Calculated properties

crystal	space group	system	functional	remark	result
Mg₃TaIr₄	P4/mmm	-	r2SCAN	-	density of states within about 0.2 eV of the Fermi energy 0.197 states/eV per atom
Ti₆Sn₂O	P3̄m1	-	r2SCAN	-	density of states within about 0.2 eV of the Fermi energy 0.847 states/eV per atom
CdSn3O4	Amm2	+2% biaxial strain in the (001) plane, other dimensions held	PBEsol+D3(BJ)	-	density of states within about 0.2 eV of the Fermi energy 0.054 states/eV per atom
TaNbAu2	P4/mmm	on the lattice of TaNbPd2	HSE12s	-	density of states within about 0.2 eV of the Fermi energy 0.525 states/eV per atom
VRh	Cmmm	-	optB88-vdW	-	density of states within about 0.2 eV of the Fermi energy 0.750 states/eV per atom; mean Fermi speed 2.806 10⁵ m/s
Hf3Te2	I4/mmm	+4.5% uniaxial strain along [100], other dimensions held	rVV10	-	density of states within about 0.2 eV of the Fermi energy 0.597 states/eV per atom; strain energy per atom 20.24 meV atom⁻¹; applied uniaxial stress (σ > 0 for tension) 5.480 GPa
VGa	Cmcm	+1.5% biaxial strain in the (001) plane, other dimensions held	r2SCAN+SOC	-	density of states within about 0.2 eV of the Fermi energy 0.501 states/eV per atom; mean Fermi speed 2.894 10⁵ m/s; strain energy per atom 6.527 meV atom⁻¹; average in-plane stress (tensile positive) 4.782 GPa
B19 MoIr	-	-	HSE06	-	density of states within about 0.2 eV of the Fermi energy 0.546 states/eV per atom; mean Fermi speed 6.388 10⁵ m/s
AgTlSe₂	R3̄m	+2.4% biaxial strain in the (11-20) plane, other dimensions held	r2SCAN	-	density of states within about 0.2 eV of the Fermi energy 0.638 states/eV per atom; mean Fermi speed 4.508 10⁵ m/s; strain energy per atom 10.71 meV atom⁻¹; average in-plane stress (tensile positive) 2.727 GPa
La₂N	P4/mmm	-	TM	-	density of states within about 0.2 eV of the Fermi energy 0.792 states/eV per atom; mean Fermi speed 4.410 10⁵ m/s
AgAl₇	P4/mmm	-	BEEF-vdW	doubtful	density of states within about 0.2 eV of the Fermi energy 0.383 states/eV per atom
Ca2Fe2Ge2C	C2/m	-	LDA	-	density of states within about 0.2 eV of the Fermi energy 0.454 states/eV per atom
ZrCu₂Ni₂Ga	Imm2	+1% biaxial strain in the (001) plane	vdW-DF	-	density of states within about 0.2 eV of the Fermi energy 0.724 states/eV per atom
LaPd₂Sn₂	C2/m	-	PBEsol	-	density of states within about 0.2 eV of the Fermi energy 0.541 states/eV per atom; Drude plasma energy ħω_p averaged over directions 5.067 eV; ⟨ρλ⟩ (orientational average) 12.71 10⁻¹⁶ Ω m²
Sc₃PS₂	Immm	-	MS1	-	density of states within about 0.2 eV of the Fermi energy 0.413 states/eV per atom
NbW₅Ta₂	I4/mmm	-	LDA	-	density of states within about 0.2 eV of the Fermi energy 0.454 states/eV per atom